Crystal  Space group  Case  Method  Largest long-lived d-shell local moment in the paramagnetic state [μB]  Highest instantaneous on-site magnetic moment of the d electrons [μB]  Quasi-particle mass in units of the bare band mass
trigonal Ti2TaO6  P-31m, no. 162  (11-20) surface plane, 7.4 Å thin film  PBEsol+DMFT  0.624  1.335  1.461